{"formula": "cleavage of oxygen from surface-bound CO2, with CO and O both staying adsorbed, on Ni2Al3(10-11) terminated by aluminum", "xc": "RPBE//rev-vdW-DF2", "remark": "not checked against measurements", "energy of reaction with all species adsorbed separately [eV]": -0.63}